DFT results

a free-standing (111) film of 5 cation layers cut from monoclinic (P21/c) ZrO2, with 1 × (O added as a peroxide) on each face per 49 Å² cell; r²SCAN+rVV10 (remark: not checked against measurements); effective coordination number in cation layer 1 (counted from the surface, mean of both faces): 6.0; effective coordination number in cation layer 2 (counted from the surface, mean of both faces): 6.7; effective coordination number in cation layer 3 (counted from the surface, mean of both faces): 6.7
unsupported (110) nanosheet comprising 8 cationic layers of m-HfO₂ (P21/c), with 1 × (O replaced by 2 Cl) on each face per 38 Å² cell; r²SCAN+rVV10 (remark: not checked against measurements); effective coordination number in cation layer 1 (counted from the surface, mean of both faces): 5.9; effective coordination number in cation layer 2 (counted from the surface, mean of both faces): 6.7; effective coordination number in cation layer 3 (counted from the surface, mean of both faces): 6.7; effective coordination number in cation layer 4 (counted from the surface, mean of both faces): 6.7